DFT results

N transport along the (10-11)/[1-210] symmetric tilt grain boundary in hexagonal close-packed Ru by RPBE (remark: the same calculation in r2SCAN missed its lab check) => relative energy of substitutional N, referenced to the most stable N state there 0.96 eV, relative energy of interstitial N, referenced to the most stable N state there 0.00 eV
gas-phase reaction BMe3(NHMe2) → BMe3 + HNMe2 by PBE0-D3(BJ) (remark: this method missed its lab check) => enthalpy of bond dissociation at 298 K 77.8 kJ mol⁻¹, molar reaction entropy Δ_rS_m at 298 K and 1 bar 196 J/(mol K)
Hf0.5Zr0.5O2 in the tetragonal P42/nmc phase, on a (111) polar-phase template at 0% epitaxial strain, in its own energetically favored orientation, one Hf16Zr16O64 quasirandom configuration by DFT-r2SCAN (remark: not checked against measurements) => smallest of the three pseudocubic lattice parameters 5.073 angstrom, intermediate pseudo-cubic cell parameter 5.075 angstrom, longest edge of the pseudocubic cell 5.220 angstrom
atomic nitrogen on Rh(100), nitrogen coverage of 1.7 nm⁻², most stable position by r²SCAN+rVV10 on rescaled rev-vdW-DF2 geometries (remark: the same calculation in rev-vdW-DF2 missed its lab check on pure metals) => adsorption energy of N relative to gas-phase NH3 − 3/2 H2 (negative = exothermic) 0.31 eV